{"formula": "Nb1 O4 Ru1", "sg": "Cmmm", "case": "using the VNbO₄ cell parameters", "xc": "DFT (PBEsol)", "average DOS within approximately ±0.2 eV of the Fermi level [states/eV per atom]": 0.542, "degree of spin polarisation around EF [%]": -32.95, "highest spin magnetic moment among all atomic sites [μ_B]": 0.675}
{"formula": "Fe1 Ni6 Pt1", "sg": "Cmmm", "xc": "DFT (PBEsol)", "average DOS within approximately ±0.4 eV of the Fermi level [states/eV per atom]": 1.181, "degree of spin polarisation around EF [%]": -50.62, "highest spin magnetic moment among all atomic sites [μ_B]": 2.819}
{"formula": "B2 Fe1 Ni1", "sg": "Pmc2₁", "xc": "WC", "remark": "doubtful", "average DOS within approximately ±0.2 eV of the Fermi level [states/eV per atom]": 0.214}
{"formula": "Co4 Fe3 Ni5", "sg": "P2/m", "case": "shear strain of +4.5% between the [001] and [010] directions", "xc": "DFT (PBEsol)", "average DOS within approximately ±0.4 eV of the Fermi level [states/eV per atom]": 0.919, "degree of spin polarisation around EF [%]": -42.06, "highest spin magnetic moment among all atomic sites [μ_B]": 2.651, "energy relative to the unstrained structure [meV/atom]": 11.76, "tangential stress [GPa]": 7.874}
{"formula": "Mn4 Ni3 O12 Sr1", "sg": "Im3̄", "xc": "DFT (r2SCAN)", "highest spin magnetic moment among all atomic sites [μ_B]": 3.050}
{"formula": "Cu2H2OS", "sg": "Pm", "case": "+1.6% biaxial strain in the (001) plane", "xc": "DFT (PBE)", "remark": "doubtful", "wavenumber of the lowest-lying optical phonon at the Brillouin zone centre (negative if imaginary) [cm^-1]": -42.82}
{"formula": "Al2PAs", "sg": "R3m", "case": "at 3 GPa", "xc": "GFN1-xTB (tight binding)", "average volume per atom [Å3/atom]": 20.6}
{"formula": "Ni3 Pd1 Si4", "sg": "Pm", "xc": "DFT (PBEsol)", "E_form [eV atom⁻¹]": -0.58}